DFT results

Compound; Symmetry; System; Functional; Change in resistivity ρ on lowering the assumed scattering rate from Γ to Γ/10 [%]; Paramagnetic-state power factor at 600 K from dynamical mean-field theory [μW/(cm K²)]; DMFT electronic thermal conductivity κe at 600 K [W/(m·K)]
Al4Fe3Mn2; I4/mmm; double counting: fixed, bands: r2scan, kelvin: 600; r2SCAN+DMFT at 600 K with a fixed double counting; 16; 0.1; 13.47